DFT (PBEsol) predicts that AlSc2In (Pmmm) has a lowest optical phonon at the zone centre (negative if imaginary) of 129.9 cm⁻¹, an electron-phonon coupling constant λ of 0.228 and an electrons' mean free path at 300 K of 5.935 nm.